1. CC(C)O on the (111) surface of molybdenum: optB88-vdW//rev-vdW-DF2 (remark: the same calculation in rev-vdW-DF2 missed its lab check) E_form (ref. CH4(g), H2O(g), H2(g)) 3.26 eV
2. [AuCl(H2O)3]2+ (solvent: water), square planar, S = 0: ωB97M-V/SMD//B3LYP-D4 with no outer waters bond order between gold and chlorine from Wiberg analysis 0.65, Au–Ow Wiberg bond index (min) 0.28, highest WBI among the Au–H2O bonds 0.40
3. N2OSi2, recoiling N atom, sinoite lattice with c < b < a, 3-fold Si-coordinated site, cell size 200 atoms, temperature 0 K, [0.34 0.45 -1] knock-on, 51° off the vector to a bonded neighbour, Si atom 1.1 Å ahead with a lateral offset of 1.3 Å, one simulation with 17.2 eV transferred to the struck atom: r2SCAN molecular dynamics final N_vac(N) 1, final N_vac(O) 0.00, final N_vac(Si) 0.00, final N_int + N_off-site + N_antisite 2, number of same-species replacements 0.00, final PKA displacement 3.6 angstrom
4. single H atom trapped in an O vacancy in low-density amorphous InGaZnO4 (4.75 g cm⁻³): HSE06 (relaxed in HSE06) (remark: a learned potential made the glass; not checked against measurements) standard deviation of the per-H reaction energy for H uptake by the vacancy from H2 gas across sites, charge state 0 when empty, +1 when filled, EF at the conduction band minimum 0.47 eV, standard deviation of the per-H reaction energy for H uptake by the vacancy from H2 gas across sites, charge state +2 when empty, +1 when filled, EF at the conduction band minimum 0.44 eV
5. tetragonal (P42/nmc) HfO2 with uncompensated vacancies on 1.56% of the O sites, clamped to the polar phase's (111) plane at +2% biaxial strain, in its own lowest orientation, Hf32O63 cell: r2SCAN+rVV10 (remark: the tetragonal cell is distorted, and is tetragonal only on average) average AIM (Bader) charge of Hf 2.69 e, average AIM (Bader) charge of O -1.37 e
6. Pd [Fm-3m], H migration by the interstitial mechanism, no tunneling, under 1 bar of H2, as if the solution stayed dilute and no compound formed: PBEsol + harmonic transition-state theory on rescaled r2SCAN geometries and vibrations (remark: the same calculation in r2SCAN missed its lab check on activation energies; run without spin, though r2SCAN would give the crystal moments; beyond the dilute limit, so only a formal value) common logarithm of the permeability coefficient in atoms per metre per second at 100 °C 20.2, common logarithm of the permeability coefficient in atoms per metre per second at 400 °C 19.9, common logarithm of the permeability coefficient in atoms per metre per second at 800 °C 19.7
7. NH3* → NH2* + H* on Al/Co-terminated CoAl(110): rev-vdW-DF2 N-H separation at the saddle point for the dissociating bond 1.37 angstrom, imaginary frequency of the transition state (magnitude, rigid slab) 1065 1/cm, net QTAIM charge on the adsorbate in the transition state -0.36 e, ZPE correction to the forward barrier -0.17 eV
8. TiI2 on the N/Ti-terminated (100) surface of TiN: rev-vdW-DF2 net QTAIM charge on the adsorbate -0.07 e, work function change upon adsorption at one adsorbate per 1.07 nm² 0.82 eV, largest harmonic frequency of the adsorbed species 332 1/cm
9. Si30C10O55H30 model of organosilicate glass (SiCOH) with a methyl-to-silicon ratio of 1:3, reaction Si-O + HF → Si-F + H-O of one molecule with one Si-O bond, site selected as typical, Si–O distance 1.62 Å, first shell of 4 O for the attacked Si and 2 Si for the leaving O, Si–O–Si = 132°: r2SCAN on r2SCAN+rVV10 geometries (remark: the same calculation in r2SCAN+rVV10 missed its lab check on reaction energies; the glass is a bond-switching model) ΔrE relative to the infinitely separated molecule and glass, negative if exoergic -0.02 eV
10. monoclinic HfO2, carbon–silicon complex (C_O–Si_Hf), charge +3, at a 3-fold site of O, C1 symmetry, atom: the defect's C, with 2 O, 1 Si and 1 Hf as neighbours: DFT (r2SCAN) highest single-atom vibrational wavenumber with all other atoms frozen 1056 1/cm, middle principal Einstein frequency of the atom with the rest of the lattice held fixed 899 1/cm, Einstein-oscillator wavenumber ν̃_E for one atom vibrating along its axis of smallest force constant in an otherwise rigid lattice 585 1/cm
11. Ru(0001) (clean surface), reaction Hf(OtBu)4 → C16H35HfO4* + H* (by C-H scission; Hf(OtBu)4 = tetrakis(tert-butoxo)hafnium) at a full inhibitor layer of bis(dimethylamino)dimethylsilane (bound by SiMe2(NMe2)2 → SiC6H17N2* + ½ H2; 1.9 per nm²), less one molecule per cell,, cell footprint 1.57 nm²: r2SCAN+rVV10 Bader atomic charge of the Ru atom taking part in the reaction, at the transition state 0.07 e, Bader atomic charge of the C atom taking part in the reaction, at the transition state -0.17 e, Bader atomic charge of the H atom taking part in the reaction, at the transition state -0.05 e
12. the reaction Ti(CH3CH(CH2)CH3)Br3* + H* → TiBr3* + CH3CH(CH3)CH3* on Al-terminated Al3Ti(110): r2SCAN+rVV10//rev-vdW-DF2 (remark: the same calculation in rev-vdW-DF2 missed its lab check) ΔE‡ from the separately adsorbed reactants 0.81 eV